DFT results

Task: estimate the r²SCAN+rVV10 result for O vacancy near the amorphous HfO2/amorphous SiO2 interface (model 2) (1.0 Å into the amorphous HfO2 from interface 1, total charge 0, reaction: the O vacancy + H2 → 2 H on its cations) (remark: one path at one site in one model; the H2 is bound to the site; not checked against measurements).
Answer: ETS − EFS 1.31 eV

Task: estimate the r²SCAN+rVV10 result for a bilayer of ZrSSe (Se-Zr-S from the bottom) on SnSe2 with its upper layer shifted 5/6 of the cell's long diagonal from AbC CaB stacking (sites lettered from the bottom, anions in capitals, strained to a common lattice, AbC AbC is at 1/3) (remark: not checked against measurements).
Answer: energy difference ΔE from the AbC AbC configuration 54.02 meV per unit cell, interlayer distance between facing atomic planes 3.511 angstrom and electrostatic potential step Δφ across the slab (vacuum above minus below) 19.9 mV

Q: What does rev-vdW-DF2 give for CH3CH(CH3)OH* → CH3CH(CH3)O* + H* on Pt(111) (remark: this method missed its lab check)?
A: The activation barrier relative to the adsorbed reactant is 0.82 eV and the transition-state energy referenced to the vapour-phase reactant is 0.07 eV.

Q: What does r2SCAN give for a vacancy–N defect pair (V(Zn)–N(Se)) in sphalerite ZnSe (charge -2, C3v symmetry)?
A: The mean N–Zn distance over 3 neighbors of the defect N atom in a 64-site cell with one k-point is 1.958 angstrom and the net spin magnetic moment is 1 μB.